First-principles data

ordered Ga0.5Al0.5Sb in P-4m2, interstitial silver, chemically ordered alloy by r2SCAN+rVV10 (remark: the guest may have taken a host atom's site) -> Bader charge of the Ag atom in charge state -1 -0.17 e